First-principles data

[PET-MAD-S 1.6 (machine-learned potential)] W2GeSi3 in P4mm: bulk modulus K = 191 GPa